DFT results

NaBC [P63/mmc], (11-20) surface, 7.0 Å film
functional: r2SCAN+D3(BJ)-ATM
ionization energy: 3.1 eV

rhombohedral GaIn₃AsSb₃(11-20) surface [No. 160], 11.2 Å thick layer
functional: vdW-DF3-opt2
ionization energy: 4.8 eV

monoclinic TiSi₃C₄(010) surface [No. 8], 6.3 Å thick layer
functional: PBEsol
ionization energy: 5.0 eV

monoclinic ScSb₃Se₄Te₂ [No. 8], sheet, 2L
functional: r2SCAN+D3(BJ)
remark: doubtful
ionization energy: 5.8 eV

monoclinic Cu₂USr₂S₅(010) surface [No. 12], 7.8 Å thick layer
functional: r2SCAN
ionization energy: 4.1 eV

orthorhombic Cd₂Tl₃I₇(010) surface [No. 55], 14.7 Å thick layer
functional: PBEsol
ionization energy: 5.8 eV

lithium metaplumbate, (010) film, with a thickness of about 14 Å
functional: r2SCAN
ionization energy: 5.6 eV

monoclinic ZnCu₂SiS₃Se(010) surface [No. 8], 7.4 Å thick layer
functional: PBEsol
ionization energy: 5.6 eV

InGaAs2, (110) film, about 8 Å thick
functional: MS0
ionization energy: 5.1 eV

trirutile zinc tantalate(001) surface, 18.3 Å thick layer
functional: PBEsol
ionization energy: 7.1 eV

orthorhombic MnCuSrSe₃(110) surface [No. 63], 7.5 Å thick layer
functional: HSE06
ionization energy: 4.7 eV

monoclinic HgC₄N₂H₄Br₂(100) surface [No. 12], 11.9 Å thick layer
functional: HSE12s
ionization energy: 6.6 eV

trigonal CdYCsBr₆(11-20) surface [No. 149], 3.6 Å thick layer
functional: optB88-vdW
ionization energy: 6.6 eV

trigonal Zn₆S₅Se(10-10) surface [No. 157], 17.2 Å thick layer
functional: LDA
ionization energy: 6.0 eV

orthorhombic GaAuTe₂ [No. 72], sheet, 1L
functional: r2SCAN+D3(BJ)
ionization energy: 5.5 eV

rhombohedral Al₂B₄N₅P [No. 146], sheet, 2L
functional: r2SCAN+D3(BJ)
remark: doubtful
ionization energy: 5.6 eV

trigonal HgCd₂S₃(11-20) surface [No. 156], 8.3 Å thick layer
functional: WC
ionization energy: 5.8 eV

Mg2C [Fm-3m], (110) surface, 15.3 Å film
functional: PBEsol
ionization energy: 4.0 eV

Ag2CdGeSe3Te [Cm], (010) surface, 12.6 Å film
functional: PBEsol
ionization energy: 5.5 eV

monoclinic BiSrO₂Cl(010) surface [No. 11], 6.3 Å thick layer
functional: r2SCAN
ionization energy: 5.4 eV

orthorhombic PdK₂S₂(010) surface [No. 36], 11.5 Å thick layer
functional: TASK
ionization energy: 2.7 eV

orthorhombic indium sulfide [No. 55], sheet, 2L
functional: rev-vdW-DF2
ionization energy: 6.4 eV

α-tin(311) surface [No. 227], d_slab = 7.9 Å, hydrogen termination
functional: SCAN+rVV10
ionization energy: 5.0 eV

Ga₂InTe₃, neutral Ga_Te (site 6 of 6) in a sheet, simulation box of 36 atoms
functional: HSE03
remark: doubtful
ionization energy: 5.0 eV

In2GaP2As [I-4m2], (100) surface, 6.1 Å film
functional: MVS
ionization energy: 5.5 eV

tetragonal AlBN₂(100) surface [No. 115], 9.8 Å thick layer
functional: LDA
ionization energy: 5.8 eV

rhombohedral Sn₂Pb₃Se₅(11-20) surface [No. 166], 6.4 Å thick layer
functional: MVS
ionization energy: 4.1 eV

tetragonal Zn₃BeSe₄(100) surface [No. 121], 11.0 Å thick layer
functional: HSE06
ionization energy: 6.6 eV

hexagonal nickel chloride [No. 186], sheet, 3L
functional: rVV10
ionization energy: 6.8 eV

In2Ga4Te5Se, neutral Ga-on-In antisite (next to 1 Ga, 2 Se and 1 Te) in a sheet, 36-atom cell
functional: PBEsol
remark: doubtful
ionization energy: 5.1 eV

tetragonal CuMgP(001) surface [No. 129], 12.2 Å thick layer
functional: LAK
ionization energy: 3.1 eV

UAg2Tl2Se4 [C2/m], (010) surface, 6.3 Å film
functional: BEEF-vdW
ionization energy: 4.9 eV